Computed values

compound	symmetry	method	remark	E_f [eV atom⁻¹]
W2IrCuAl2	F222	SCAN+rVV10	-	-0.2
Y2ScZn	P4mm	PET-OMat-S (machine-learned potential)	-	-0.2
TlFeB2O6	R-3	DFT-PBEsol	not the ground state	-1.7
Pb2CdSeSTe	Cm	GAM	doubtful: it relaxed to a cell whose proportions differ from the given one's by over 8%	-0.3
Sn2AsPS6	R3	mBEEF	doubtful: it includes the strain energy of another functional's geometry	-0.2
CoRh3Fe2Ga2	Fmmm	DFT-PBEsol	-	-0.3
Ru2CuAl	P4mm	DFT-r2SCAN	-	-0.2
TaRhPtCu	F-43m	OFR2	-	-0.4
AgSnBi	F-43m	RPA@r2SCAN	-	0.1
TeOBr2I2	C2/m	DFT (LDA)	doubtful: it includes the strain energy of another functional's geometry	-0.6
ScAl5N6	P31m	RPA@r2SCAN	-	-1.6
Ti3N2O3	Cmcm	MACE-MPA-0 (machine-learned potential)	-	-2.5
M-type LuTaO4	C2/c	SCAN	doubtful: it includes the strain energy of another functional's geometry	-3.6
TaGeSi	I4mm	DFT (LDA)	-	-0.4
ZnPbSn2S2Se2	P2/m	optB88-vdW	-	-0.5
BaRhSi2	R-3m	DFT-r2SCAN	-	-0.7